Simulation summary

ZrHfC (space group R3m, #160)
functional: GGA-PBE
energy of formation: -0.70 eV/atom

HfWRuC (space group P-6m2, #187)
functional: r²SCAN
lattice constant a: 3.053 Å
lattice constant c: 13.65 Å
density: 14.32 g/cm³
mean distance to the nearest neighbour: 2.314 Å